DFT results

[DFT-r2SCAN] MoPd8 (I4/mmm): DOS within ~0.4 eV of EF = 0.886 states/eV per atom
[DFT (LDA)] Au7Ag3Sn2 (P2/m): DOS within ~0.4 eV of EF = 0.361 states/eV per atom
[DFT (LDA)] hexagonal Mg15Si (P-6m2, #187), neutral Mg vacancy (site 2 of 5), Si-rich environment, 48 atoms per supercell (remark: doubtful: it includes the strain energy of another functional's geometry): formation energy = 0.94 eV
[TM] Ta2Nb2Mn (I4/mmm), (001) surface, 8.1 Å film: work function φ = 4.16 eV
[HISS] In4GeS3 (Pmmn), (100) surface, 13.9 Å film (remark: doubtful: this k-mesh is coarse for a metal): work function φ = 3.82 eV
[DFT (LDA)] β-ZnP2 (P21/c, #14), B incorporated on the P sublattice (site 4 of 4), 1 of 16 replaced (remark: doubtful: it includes the strain energy of another functional's geometry): substitution energy = 2.31 eV
[DFT-r2SCAN] tetragonal ordered Hf0.4Zr0.6N (I4/mmm, #139), neutral Hf vacancy, 50-atom cell, μi = μi(pure element): formation energy = 1.56 eV
[DFT-r2SCAN] hexagonal ordered ScTe0.5S0.5 (P63/mmc, #194), neutral interstitial O atom, supercell size: 32 atoms: largest displacement of a host atom = 0.271 Å